Computed values

- a-In–Ga–Zn–O with cation ratio In:Ga:Zn = 2:1:3, O atom (bonded to 4 In; 3.71 Å from the defect) at interstitial H (charge -1; as a hydroxyl; nearest metals In at 2.3 Å, In at 2.5 Å, Zn at 2.5 Å, Zn at 2.6 Å and Zn at 2.7 Å): DFT (r2SCAN) (remark: not checked against measurements; a learned potential made the glass; metals trap two of the electrons, and in HSE06 such forms are almost never as stable as charge +1; without the cell's charged background, about 0.2 eV higher per unit of positive charge; with the core hole its sign may differ) O 1s binding energy shift without final-state effects, relative to the O average in the defect-free film 0.30 eV, O 1s binding energy shift in the initial-state approximation, relative to the same atom without the defect 0.06 eV
- near-interface hydrogen interstitial in a-HfO$_{2}$/ML-WS$_{2}$, 0.4 Å into monolayer WS$_{2}$ from interface 1, bonded to 1 O in charge state +1 and to 1 Hf in charge state -1: TASK (remark: one site in one model; its depth differs with its charge; the same calculation in HSE06 missed its lab check) U_eff (q = 0) -3.29 eV
- baddeleyite (ZrO$_{2}$), niobium on the zirconium site paired with carbon on the oxygen site (NbZr–CO), charge -2, at a 4-fold site of O, C1 symmetry, atom: the defect's C, with 1 Nb, 3 Zr and 2 O as neighbours: RPBE at r²SCAN's lattice Einstein wavenumber ν̃_E in the stiffest direction with the remaining atoms held fixed 743 cm-1
- reaction Rh(hfac)(CO)2* + O* → Rh(hfac)(CO)* + CO2* on Rh(111) precovered with 7.6 O per nm², 1.57 nm² cell, hfac: hexafluoroacetylacetonate: harmonic transition-state theory on optB88-vdW//rev-vdW-DF2 (remark: the same calculation in rev-vdW-DF2 missed its lab check on clean surfaces' barriers; the layer rearranges into a higher form than its reference, and a lower one may exist; the layer has a lower arrangement that the search missed; the search may have missed a lower arrangement of the layer; the barrier may be too low, as DFT didn't follow the whole path; DFT didn't follow the whole path; may be too fast, as any rise to the separated fragments isn't counted) log10 of the forward rate constant in s⁻¹ at 200 °C, per site at unit coverages -0.9, log10 of the forward rate constant in s⁻¹ at 300 °C, per site at unit coverages 1.5, log10 of the forward rate constant in s⁻¹ at 400 °C, per site at unit coverages 3.2
- 3H-decorated Si vacancy near the Si$_{2}$N$_{2}$O/Si(001) interface, 3.5 Å deep in Si, measured from interface 1: DFT (r2SCAN) (remark: one site in one model; one charge is only metastable; includes a wider rearrangement of the stack; an unsure charge correction; the same calculation in HSE06 missed its lab check) thermodynamic transition level ε(0/-1) relative to the Si valence band maximum 1.06 eV
- HF$_{2}$⁻/NH$_{4}$⁺-driven aqueous cleavage of the Si-N bond in the SiO_xN_y model cluster Si(OSiH$_{3}$)$_{2}$(NH$_{2}$)-NHSiH$_{3}$, associative mechanism, 3 additional explicit waters, preformed etchant complex at 1 mol/L: PBE0-D3(BJ)/SMD//B3LYP-D4 (remark: this method missed its lab check) ΔG(INT3, adduct) vs. separated reactants at 25 °C -20.1 kJ/mol, relative Gibbs energy of TS4 (Si-N bond breaking, 25 °C, separated reactants set to zero) 3.4 kJ/mol, ΔG of the product complex vs. separated reactants (25 °C) -43.5 kJ/mol
- the reaction Co(CH2CHCH2)* → Co* + CH2CHCH2* on CoSi2(110): non-spin-polarized r²SCAN+rVV10//rev-vdW-DF2 in VASP (remark: the same calculation in rev-vdW-DF2 missed its lab check; these minima needn't be the lowest) forward energy barrier measured from the nearest reactant-side minimum along the reaction path 0.472 eV, reverse barrier height measured from the first local minimum past the saddle point 0.886 eV
- Al$_{2}$MgO$_{4}$ spinel [Fd$\bar{3}$m, #227], palladium on the magnesium site (PdMg): DD-RSH-CAM Pd–O nearest-neighbour bond length for charge +3 1.85 Å, off-center distance of the Pd dopant, charge state +3 0.11 Å, Pd–O nearest-neighbour bond length for charge +2 1.86 Å, off-center distance of the Pd dopant, charge state +2 0.12 Å, Pd–O nearest-neighbour bond length for charge +1 1.98 Å, off-center distance of the Pd dopant, charge state +1 0.00 Å
- Si impurity at the Σ19 (331)/[1$\bar{1}$0] symmetric tilt boundary of fcc Cu, substituted for Cu, areal solute concentration 0.9 atoms/nm²: LAK + Landauer transport (remark: the same calculation in r2SCAN missed its lab check on pure metals' clean boundaries; may not be converged) impurity-induced excess boundary resistance (resistance × area) 0.008 fΩ m², RA 0.272 fΩ m², average probability of electron reflection 23.9 %, areal Landauer conductance 0.8783 ×10¹⁵ S/m²
- wurtzite BeO, cerium on the beryllium site (CeBe), chemical potentials referenced to the elemental phases: r²SCAN with HSE06 band edges (remark: not checked against measurements) energy of defect formation with the Fermi level at the gap centre 5.65 eV, lowest-formation-energy charge state at midgap 1 e
- SiH3N(CH3)2 adsorbed on Ru/Si-terminated CsCl-type RuSi(110) precovered with 12.3 O per nm², 0.97 nm² cell: rev-vdW-DF2 (remark: this method missed its lab check on clean surfaces; the surface itself rearranges; the layer rearranges into a lower form than its reference; an adsorbed state may be short-lived; it may split as it lands; the search may have missed a lower arrangement of the layer; may include a further rebuilding of the surface) surface binding energy of the adsorbate, E$_{b}$ (negative if bound) -0.45 eV
- zinc-blende GaP, bismuth on the phosphorus site (BiP): hybrid DFT (HSE06) highest thermodynamically stable charge state 1 e, minimum stable charge q$_{min}$ 0.00 e
- bare InAs(110), N atom (in C2H6N; bonded to 2 C, and to In of the surface) of the adsorbed product of the step SiMe3(NMe2) → SiMe3* + NMe2*, coverage 0.64 per nm²: HSE06 ΔSCF on r²SCAN+rVV10 geometries (remark: its lab check passed, but had no case like this; the product may have lower forms) N 1s binding energy (referenced to the vacuum level of the adsorbate-free surface, calibrated to one measured line) 401.50 eV
- solid Fe(C9H12Br)2 (C9H12Br has SMILES CC(C)(C)[c-]1ccc(Br)c1), molecular crystal, SG P21/c, 4 f.u./primitive cell: rev-vdW-DF2 (remark: this method missed its lab check on differences between like compounds; this functional's sublimation energies depend on the pseudopotentials) static-lattice sublimation energy 121.3 kJ/mol, enthalpy of sublimation at 298 K, estimated as the static sublimation energy minus 2RT 116.3 kJ/mol, energy cost of breaking up the lattice into free molecules without geometry relaxation 123.4 kJ/mol, negative of the intramolecular strain energy in the crystal -2.1 kJ/mol
- outward diffusion of B at the Ru(10-10) surface, 1.4 B atoms/nm², from its most stable site 2.15 to 4.3 Å deep to that up to 2.15 Å deep: rev-vdW-DF2 + harmonic transition-state theory (remark: not checked against measurements) decadic logarithm of the 200 °C rate coefficient in s⁻¹ -7.2, decadic logarithm of the 300 °C rate coefficient in s⁻¹ -3.6, decadic logarithm of the 400 °C rate coefficient in s⁻¹ -1.1
- amorphous SiBCN with 8 at.% H (Si$_{28}$B$_{24}$N$_{54}$C$_{8}$H$_{10}$ model), reaction Si-N + CH3OH → Si-OCH3 + H-N of one molecule with one Si-N bond, at one 1.77 Å bond picked for a low transition state, with the attacked Si bonded to 3 N and 1 C, and the leaving N to 1 H, 1 B and 1 Si at angles of 108° and 146° to the bond: r²SCAN+rVV10 (remark: barely checked against measurements; the glass is a bond-switching model; other bonds change too; this glass's gap and easiest reactions may be those of defects; probably about 0.2 eV too low, to judge by coupled cluster on molecules) energy of the transition state with respect to the separated reactants (free molecule and glass) -0.19 eV, E$_{TS}$ − E(lowest state of the molecule beside the bond) 0.13 eV
- an extra Ga atom in amorphous WO3, charge +3, mean over cells: DFT (r2SCAN) (remark: a learned potential made the glass) Bader atomic charge of Ga at the migration starting point 2.05 e, net spin moment at the start of migration 0.0 μ_B, closest-atom distance from Ga at the starting site for migration 1.83 Å, strain energy of the glass in the initial state of migration 4.08 eV
- beta-Ga$_{2}$O$_{3}$, tin on the gallium site paired with nitrogen on the oxygen site (SnGa–NO), charge +1, spin 1/2, on the Ga site with 6 O at a mean 2.00 Å and the O site with 3 Ga at a mean 1.87 Å, about Cs symmetry, nucleus: Ga with 4 O at 1.82 to 1.89 Å, 3.46 Å from the atom with the most spin, mean of 2 alike: hybrid DFT (HSE06) (remark: the isotropic part lacks core polarization) gallium-69 hyperfine parameter along the principal axis of weakest coupling -6.68 MHz, middle principal value of A(⁶⁹Ga) by magnitude -7.64 MHz, ⁶⁹Ga principal hyperfine coupling constant (largest in magnitude) -7.82 MHz
- (01$\bar{1}$2) GaF$_{3}$ with one additional GaF$_{3}$ unit, ligand transfer F* + Hacac → acac* + HF, which hands acac to the added Ga atom (originally bonded to 6 F), cell area 2.01 nm²: r²SCAN+rVV10 (remark: not checked against measurements) initial-state adsorption energy E$_{ads}$ (negative values indicate binding) -2.25 eV, energy of the adsorbed product state with respect to the separated reactants -0.94 eV, energy of reaction from isolated reactants to desorbed products, with the surface in its most stable structure found -0.90 eV
- β-phase Si$_{3}$N$_{4}$ (0001) surface with areal densities of 6.0 NH$_{2}$/nm² and 6.0 NH/nm², band of the twist of NH2 bonded to Hf and Si (mixed with the rock of NH2 bonded to Hf and Si; the lower in wavenumber of 2 such; one mode per cell) at the reacting site after the step N-HfCl2(NH2)* + NH3 → N-HfCl(NH2)2* + HCl (earlier: HfCl4 binds at N-H and loses Cl as HCl, then NH3 replaces the grafted group's Cl with NH2, releasing HCl), simulation cell of 1.5 nm²: DFT (PBEsol) (remark: such values missed their lab check in r2SCAN+rVV10; the product may have lower forms) harmonic frequency ω 920 cm-1
- amorphous Ga-Zn oxide (Ga:Zn = 1:1), O atom (bonded to 2 Ga and 1 Zn; 3.20 Å from the defect) at interstitial H (charge -1; as a hydroxyl; nearest metals Zn at 2.5 Å, Ga at 2.5 Å, Zn at 2.5 Å, Ga at 2.6 Å and Ga at 3.0 Å): LAK on r²SCAN geometries (remark: such values missed their lab check; a learned potential made the glass; metals trap two of the electrons; includes a lasting rearrangement of the glass) ¹⁷O C_Q 5.32 MHz
- HfF4(100), reaction Hf(OiPr)* + F* + iPrOH(g) → Hf(OiPr)2* + HF(g) at a top Hf atom (originally bonded to 6 F), 1.52 nm² cell: RPBE//r²SCAN+rVV10 (remark: not checked against measurements; a state may be metastable) reaction energy of the ligand's uptake 0.91 eV
- Cu2O [Pn-3m], Zn on Cu's site next to a vacancy of O, in its lowest form at each charge: DFT (r2SCAN) (remark: not checked against measurements) triply degenerate eigenvalue of the elastic dipole tensor (q = +1, E$_{F}$ = E$_{v}$, > 0 for dilatation of the crystal) -13.9 eV
- bare w-ZnO(10$\bar{1}$0), C atom (in CH3; bonded to 3 H, and to Zn of the surface) of the adsorbed product of the step AlMe2(OiPr) → AlMe(OiPr)* + Me*, areal coverage of 0.75 per square nanometer: HSE06 ΔSCF on r²SCAN+rVV10 geometries (remark: not checked against measurements; the product may have lower forms) C 1s XPS chemical shift vs. gas-phase DMAI (its C bonded to 3 H and Al) -1.82 eV
- gallium zinc oxide (amorphous, 1 Ga per 2 Zn), O atom (bonded to 2 Ga and 1 Zn; 3.25 Å from the defect) at an O vacancy with one H 3.9 Å away (charge -1; as H on metal; the missing O was bonded to 4 Zn; the metals nearest to the vacant site are Zn at 1.6 Å, Zn at 1.8 Å, Zn at 1.9 Å, Zn at 2.1 Å and Zn at 2.9 Å): LAK on r²SCAN geometries (remark: such values missed their lab check; a learned potential made the glass; it may ionize in a larger cell; metals trap two of the electrons, and in HSE06 such forms are almost never as stable as charge +1) ¹⁷O C_Q 4.86 MHz
- hydroxylated α-Al$_{2}$O$_{3}$(0001) termination with 15.3 μ-OH/nm², Hf atom (in C9H24HfN3; bonded to 3 N, and to 3 O of the surface) of the adsorbed product of the step O-H* + Hf(NEtMe)4 → O-Hf(NEtMe)3* + HNEtMe, areal coverage of 0.73 per square nanometer: HSE06 ΔSCF on r²SCAN+rVV10 geometries (remark: not checked against measurements; the product may have lower forms; less sure for a transition metal in a compound) Hf 4f7/2 binding energy shift relative to Hf bonded to 4 N in gas-phase Hf(NEtMe)4 -0.75 eV
- a-In–Ga–Zn–O with cation ratio In:Ga:Zn = 1:1:4, O atom (bonded to 1 Ga and 3 Zn; 3.98 Å from the defect) at interstitial H (charge -1; as a hydroxyl; nearest metals Ga at 2.4 Å, Ga at 2.6 Å, Ga at 2.6 Å, Zn at 2.7 Å and Zn at 2.8 Å): DFT (r2SCAN) (remark: such values missed their lab check; a learned potential made the glass; it may ionize in a larger cell; metals trap two of the electrons, and in HSE06 such forms are almost never as stable as charge +1; includes a lasting rearrangement of the glass) ¹⁷O C_Q 2.36 MHz, η (EFG) 0.63
- ZrHfO$_{4}$ [Pc, #7], zirconium–oxygen divacancy (VZr–VO), on the O sublattice with 2 Hf and 1 Zr neighbours, average bond length 2.11 Å, total magnetization 0 μB for q = +2 and 1 μB for q = +1, in a metastable structure at q = +2: DFT (r2SCAN) (remark: a lower electronic state was found; one charge would lose its carrier to a band; such values missed their lab check) Franck–Condon energy E$_{FC}$ in final charge state +1, from the ground-state geometry of initial charge state +2 1.83 eV
- abstraction reaction Co(TMEDA)Cl$_{2}$ + OH -> Co(CH$_{3}$N(CH$_{3}$)CH$_{2}$CHN(CH$_{3}$)CH$_{3}$)Cl$_{2}$ + H$_{2}$O (gas phase), tmeda: tetramethylethylenediamine: transition-state theory with Eckart tunneling on PBE0-D3(BJ)//ωB97X-D3(BJ) (remark: not checked against measurements; spin-contaminated; part of the path wasn't followed, so the barrier may be higher; a far lower saddle may exist) log₁₀ of the second-order rate constant (cm³ molecule⁻¹ s⁻¹) in the infinite-pressure limit at 100 °C -12.1, log₁₀ of the second-order rate constant (cm³ molecule⁻¹ s⁻¹) in the infinite-pressure limit at 200 °C -12.2, log₁₀ of the second-order rate constant (cm³ molecule⁻¹ s⁻¹) in the infinite-pressure limit at 300 °C -12.3, log₁₀ of the second-order rate constant (cm³ molecule⁻¹ s⁻¹) in the infinite-pressure limit at 400 °C -12.3
- diamond (C), interstitial hydrogen paired with a silicon substitutional (H$_\text{i}$–Si$_\text{C}$), net spin moment: 1 μB for charge 0, 0 μB for charge -1, metastable defect configuration for charge -1: DD-r²SCAN + one-dimensional multiphonon theory with HSE06 coupling (remark: the pair isn't bound at some charges; other routes probably dominate; such values missed their lab check badly, and real capture can be far faster) electron capture cross section by direct multiphonon emission at 300 K for the defect in charge state 0 1.1e-23 cm²
- a-In–Ga–Zn–O with cation ratio In:Ga:Zn = 3:1:2, O atom (bonded to 2 In and 1 Ga; 3.34 Å from the defect) at an O vacancy holding one H (charge -1; as H on metal; the missing O was bonded to 1 In and 2 Zn; nearest metals Zn at 1.8 Å, In at 1.9 Å, Zn at 1.9 Å, In at 3.1 Å and Ga at 3.5 Å): HSE06 on r²SCAN geometries (remark: such values missed their lab check; a learned potential made the glass; it may ionize in a larger cell; metals trap two of the electrons, and in HSE06 such forms are almost never as stable as charge +1) ¹⁷O C_Q 4.77 MHz
- AlSb [F$\bar{4}$3m, #216], substitutional Si on the Al site at the Sb-core 30° Shockley partial, Burgers vector 1/6⟨112⟩, line along ⟨110⟩, glide plane (111), core structure: glide set, with its core atoms paired along the line, one defect per 17.5 Å of line: DFT (r2SCAN) (remark: not checked against measurements) (+1/0) transition level above the bulk valence band maximum for the defect in bulk material 1.23 eV, (0/-1) transition level above the bulk valence band maximum for the defect in bulk material 1.39 eV